Simulation summary

transition-state theory on r²SCAN+rVV10 gives the reaction O-[C4H12NSi]* + Hf(NEtMe)4 → O-Hf(NEtMe)3* + [C4H12NSi]NEtMe (Hf(NEtMe)4 = tetrakis(ethylmethylamido)hafnium) at a full inhibitor layer of bis(dimethylamino)dimethylsilane (bound by SiMe2(NMe2)2 + H* → SiC4H12N* + C2H7N; 1.7 per nm²), less one molecule per cell, on amorphous HfO₂ with 6.7×10¹⁴ OH/cm² (1.19 nm² periodic slab, gas held at 10 Pa) (remark: not checked against measurements; crowded by its periodic images; from a constrained structure, not a true saddle; one patch of a glass that a learned potential made; with estimated vibrations) a log₁₀ of the Arrhenius prefactor for the surface reaction starting from the adsorbed state, in s⁻¹, at 250 °C of 9.4 and a log10(k/s⁻¹) from the adsorbed state at 250 °C of -3.0.